According to MS2, the (100) surface of monoclinic NiCu6 [C2/m, monoclinic] (4.2 Å film) has a WF of 4.77 eV.

According to LDA, an isolated sheet of monoclinic Bi3SbTe6 [Pm, monoclinic] (1 layer) has a reciprocal of the direction-averaged inverse hole effective mass of 0.439 m₀.

At the r2SCAN level, the (11-20) surface of trigonal Sn2Si3C4Ge [P3m1, trigonal] (3.4 Å film) shows an ionization potential (IP) of 4.87 eV.

According to PET-OMat-S (machine-learned potential), monoclinic NbW3S5Te3 [Cm, monoclinic] (remark: doubtful: it includes the strain energy of another functional's geometry) has an E_form of -0.58 eV/atom.

At the PET-OMat-S (machine-learned potential) level, the (101) surface of tetragonal BaNi2As2 [I4/mmm, tetragonal] (3.8 Å film) shows a γ_surf of 0.55 J m-2.

At the PET-OMat-S (machine-learned potential) level, the (010) surface of orthorhombic NaCoO2 [Pmmn, orthorhombic] (4.3 Å film) shows a γ_surf of 0.27 J m-2.

According to PBE+D3, the (11-20) surface of trigonal SrInAl2Sb [P3m1, trigonal] (9.0 Å film) (remark: doubtful) has a density of states N(E) averaged over approximately E_F ± 0.2 eV of 0.310 states/eV per atom.

According to PBEsol, tetragonal LaAc [P4/mmm, tetragonal] has a bulk modulus B of 27 GPa.

According to PBEsol, cubic ZrN has a unit-cell parameter a of 4.555 Å. As measured, it has a = 4.62 Å (NaCl type (B1)).

At the HSE06@PBE level, the (100) surface of orthorhombic HfSiO4 [Pmn21, orthorhombic] (8.9 Å film) shows a calculated band-gap energy of 4.91 eV. When bulk HfSiO4 (amorphous) is measured, the band gap is 6.0 eV.

According to PBEsol, monoclinic Fe5Co2Pt2Ni [P2/m, monoclinic] has a mean interatomic distance between platinum and its 13 nearest neighbouring atoms of 2.661 Å.

According to SevenNet-l3i5 (machine-learned potential), an isolated sheet of AlBN2 has an average two-dimensional elastic modulus E_2D of 142.0 N/m.

According to LDA, the (110) surface of chalcopyrite ZnGeP2 (7.8 Å film) has an ionization potential (IP) of 5.42 eV.

According to PBE, the (11-20) surface of hexagonal LaAgO2 [P63/mmc, hexagonal] (5.8 Å film) has a mean nearest-neighbour distance of 2.106 Å, a film thickness (nucleus to nucleus) of 3.625 Å and a closest atom–atom distance of 2.037 Å.

At the PBEsol+D3(BJ) level, tellurium substituting for antimony in monoclinic Ga4Al2As5Sb [Pm, monoclinic] (1 in 4) (remark: doubtful: it includes the strain energy of another functional's geometry) shows a substitutional energy of -0.13 eV.

At the PBE level, a neutral cadmium monovacancy (next to 2 S and 2 Se) in orthorhombic Cd3SSeTe [Imm2, orthorhombic] (30-atom cell) (remark: doubtful: the moment doesn't fit the electron count, so bands are partly filled on this k-mesh) shows a M_tot per cell of 1.671 Bohr magnetons and a largest atomic spin magnetic moment of 0.131 Bohr magnetons.